Calculated properties

Rb2Mg7Mo12O32 (R-3m) by a learned potential, on slabs that it relaxed and DFT didn't → mean surface energy of the equilibrium shape, from slabs that a learned potential relaxed and DFT didn't 0.78 J/m², share of the equilibrium shape on its main form of face, from slabs that a learned potential relaxed and DFT didn't 64 %, flatness of the equilibrium shape, from slabs that a learned potential relaxed and DFT didn't 3.38, elongation of the equilibrium shape, from slabs that a learned potential relaxed and DFT didn't 1, sphericity of the equilibrium shape, from slabs that a learned potential relaxed and DFT didn't 0.71
cubic As5 Ga2 Ru3 (I-43m) by a learned potential, on slabs that it relaxed and DFT didn't → mean surface energy of the equilibrium shape, from slabs that a learned potential relaxed and DFT didn't 1.45 J/m², share of the equilibrium shape on its main form of face, from slabs that a learned potential relaxed and DFT didn't 81 %, flatness of the equilibrium shape, from slabs that a learned potential relaxed and DFT didn't 1, elongation of the equilibrium shape, from slabs that a learned potential relaxed and DFT didn't 1, sphericity of the equilibrium shape, from slabs that a learned potential relaxed and DFT didn't 0.97
tetragonal Cs1 Ga4 Ir1 Sb2 (P4/mmm), face: (0 0 1) by a learned potential, on slabs that it relaxed and DFT didn't → mean surface energy of the equilibrium shape, from slabs that a learned potential relaxed and DFT didn't 0.58 J/m², share of the equilibrium shape on its main form of face, from slabs that a learned potential relaxed and DFT didn't 36 %, flatness of the equilibrium shape, from slabs that a learned potential relaxed and DFT didn't 1.92, elongation of the equilibrium shape, from slabs that a learned potential relaxed and DFT didn't 1, sphericity of the equilibrium shape, from slabs that a learned potential relaxed and DFT didn't 0.88, share of the equilibrium shape on {001}, from slabs that a learned potential relaxed and DFT didn't 36 %
tetragonal Fe2 In1 Tc1 (I4/mmm) by a learned potential, on slabs that it relaxed and DFT didn't → mean surface energy of the equilibrium shape, from slabs that a learned potential relaxed and DFT didn't 1.77 J/m², share of the equilibrium shape on its main form of face, from slabs that a learned potential relaxed and DFT didn't 43 %, flatness of the equilibrium shape, from slabs that a learned potential relaxed and DFT didn't 1.71, elongation of the equilibrium shape, from slabs that a learned potential relaxed and DFT didn't 1, sphericity of the equilibrium shape, from slabs that a learned potential relaxed and DFT didn't 0.88
hexagonal O3 Sr1 Ti1 (P63/mmc) by a learned potential, on slabs that it relaxed and DFT didn't → mean surface energy of the equilibrium shape, from slabs that a learned potential relaxed and DFT didn't 1.35 J/m², share of the equilibrium shape on its main form of face, from slabs that a learned potential relaxed and DFT didn't 64 %, flatness of the equilibrium shape, from slabs that a learned potential relaxed and DFT didn't 1, elongation of the equilibrium shape, from slabs that a learned potential relaxed and DFT didn't 1.08, sphericity of the equilibrium shape, from slabs that a learned potential relaxed and DFT didn't 0.96